First-principles data

## trigonal Ni3GaGeSi4 in P3m1
revTPSS results
magnetization M: 0.00 μB/atom

## HoScReOs3 in R3m
r²SCAN results
remark: 4f moments left out
magnetization M: 0.00 μB/atom

## tetragonal Zr4CN in I41md
r²SCAN results
magnetization M: 0.00 μB/atom

## orthorhombic Ba3SrAg8Si4S16 in P222
r2SCAN+rVV10 results
magnetization M: 0.00 μB/atom

## tetragonal KLa2Au4 in I4/mmm
r²SCAN results
magnetization M: 0.00 μB/atom

## trigonal AcHf2N3 in P-3m1
r²SCAN results
magnetization M: 0.00 μB/atom

## tetragonal Nb3Ru in P4/mmm
r²SCAN results
magnetization M: 0.00 μB/atom

## monoclinic PtAl7F24 in C2/m
r2SCAN0 results
remark: the magnetic order is undecided
magnetization M: 0.03 μB/atom